Formula  Space group  Functional  Result  experiment
orthorhombic Ca3MgTe4  Cmmm, #65  r²SCAN+rVV10  atomic volume 31 Å^3/atom  -
orthorhombic NaBa2O  Cmme, #67  r²SCAN  reflectance difference between polarizations at 633 nm 6 points; a* − b* -13.8  -
orthorhombic Tl2Cu2SnS4  Ibam, #72  r²SCAN  theoretical density 6.28 g/cm3; energy relative to the most stable decomposition products 35 meV/atom; atomisation energy per atom 3.42 eV/atom  -
tetragonal germanium disulfide  P42/nmc, #137  r²SCAN+rVV10  theoretical density 3.42 g/cm3; energy relative to the most stable decomposition products 26 meV/atom; atomisation energy per atom 3.78 eV/atom  GeS2 (phase not stated): density 2.94 g/cm³ (287 K), cohesive energy 3.63 eV per atom (heats of formation)